We ran WC on orthorhombic Li2AuBi in Cmcm and found that its DOS within ~0.2 eV of EF is 0.137 states/eV per atom.

When tetragonal Nb5W4Co in P4/mmm (-1.5% (100) biaxial strain) is calculated with GAM (remark: not the ground state; doubtful), the DOS within ~0.2 eV of EF is 0.793 states/eV per atom.

When Sr2SnP2 in Immm is calculated with BLYP, the DOS within ~0.2 eV of EF is 0.317 states/eV per atom.

When monoclinic Ag7Cu3 in C2/m is calculated with r2SCAN+SOC, the DOS within ~0.2 eV of EF is 0.260 states/eV per atom.

When orthorhombic AlCo in Pnma (in the TiCo lattice) is calculated with BEEF-vdW, the DOS within ~0.2 eV of EF is 1.065 states/eV per atom.

We ran v2-sregTM on Pd3SeS5 in R3 (+2% biaxial strain in the (0001) plane, other dimensions held) and found that its DOS within ~0.2 eV of EF is 0.319 states/eV per atom.

When orthorhombic CeNi in Cmcm is calculated with PBEsol, the DOS within ~0.2 eV of EF is 2.187 states/eV per atom, the average Fermi velocity is 1.632 10⁵ m/s, the GH is 9.23 GPa, the E_Hill is 26.46 GPa, the isotropic Poisson ratio (VRH) is 0.433 and the aggregate compressional wave velocity VP is 3.017 km s⁻¹.

We ran TASK on TaSn2SSe5 in P3m1 and found that its DOS within ~0.2 eV of EF is 0.252 states/eV per atom.

When orthorhombic MnFeCo2Ni4 in Pmm2 (in the MnFePd2Ni4 lattice) is calculated with r2SCAN, the DOS within ~0.2 eV of EF is 0.633 states/eV per atom, the spin polarization P close to the Fermi level is -52.74 % and the highest spin magnetic moment among all atomic sites is 3.794 Bohr magnetons.

When CS2 in P63/mmc (at 1.5 GPa) is calculated with r2SCAN-L, the DOS within ~0.2 eV of EF is 0.599 states/eV per atom.

When Ti2InN in P63/mmc (+1.6% biaxial strain in the (10-10) plane, other dimensions held) is calculated with PBEsol, the DOS within ~0.2 eV of EF is 0.589 states/eV per atom, the E_strained − E_unstrained is 7.561 meV atom⁻¹ and the mean in-plane stress σ∥ (positive = tensile) is 5.343 GPa.

When cubic Mg2NiCu in Fm-3m is calculated with LDA, the DOS within ~0.2 eV of EF is 0.400 states/eV per atom, the average Fermi velocity is 8.089 10⁵ m/s, the GH is 41.78 GPa, the E_Hill is 108.6 GPa, the second-order elastic constant C11 is 113.3 GPa and the second-order elastic constant C12 is 79.30 GPa.

When Ti3GaC in Pm-3m (-3% biaxial strain in the (001) plane) is calculated with r2SCAN-L, the DOS within ~0.2 eV of EF is 0.653 states/eV per atom, the E_strained − E_unstrained is 33.41 meV atom⁻¹ and the mean in-plane stress σ∥ (positive = tensile) is -13.13 GPa.

When beta-elemental tin in I41/amd (+4.5% shear deformation between [110] and [001]) is calculated with LDA, the DOS within ~0.2 eV of EF is 0.496 states/eV per atom, the average Fermi velocity is 12.29 10⁵ m/s, the E_strained − E_unstrained is 3.757 meV atom⁻¹ and the tangential stress is 1.020 GPa.

When trigonal PdPt2NiGe2 in P3m1 (uniaxially strained by +3% along [1-100], zero transverse strain) is calculated with PBEsol, the DOS within ~0.2 eV of EF is 0.424 states/eV per atom, the E_strained − E_unstrained is 10.36 meV atom⁻¹ and the uniaxial stress σ (positive in tension) is 7.337 GPa.

We ran OFR2 on cubic Ta3Zn in Pm-3n (remark: doubtful) and found that its DOS within ~0.2 eV of EF is 1.262 states/eV per atom.

When Zr2GeC MAX phase is calculated with LDA, the DOS within ~0.2 eV of EF is 0.342 states/eV per atom.

We ran PBEsol on ZnFe3S4 in P-43m (remark: not the ground state; doubtful) and found that its DOS within ~0.2 eV of EF is 0.990 states/eV per atom, its GH is 24.04 GPa, its E_Hill is 65.79 GPa, its second-order elastic constant C11 is 145.8 GPa, its second-order elastic constant C12 is 51.91 GPa and its second-order elastic constant C44 is 14.83 GPa.

When rhombohedral Ti2Co3Cu in R-3m is calculated with mBEEF (remark: doubtful), the DOS within ~0.2 eV of EF is 0.775 states/eV per atom, the spin polarization P close to the Fermi level is -18.66 % and the highest spin magnetic moment among all atomic sites is 1.521 Bohr magnetons.

We ran PBEsol on Mg5PrY2 in I4/mmm (at 4.5 GPa) and found that its DOS within ~0.2 eV of EF is 1.194 states/eV per atom, its spin polarization P close to the Fermi level is 32.98 % and its highest spin magnetic moment among all atomic sites is 2.053 Bohr magnetons.

When tetragonal SnCd2S2Se in I4mm is calculated with PBEsol+D3(BJ), the DOS within ~0.2 eV of EF is 0.169 states/eV per atom.

We ran WC on monoclinic Hf2CN in C2/m (pressurized to 4.5 GPa) and found that its DOS within ~0.2 eV of EF is 0.225 states/eV per atom.

When rhombohedral CaIn2 in R-3m is calculated with PBEsol, the DOS within ~0.2 eV of EF is 0.439 states/eV per atom and the average Fermi velocity is 7.328 10⁵ m/s.

When tetragonal Ti6IrCo in I4/mmm is calculated with PBEsol, the DOS within ~0.2 eV of EF is 1.213 states/eV per atom, the spin polarization P close to the Fermi level is -1.28 % and the highest spin magnetic moment among all atomic sites is 0.684 Bohr magnetons.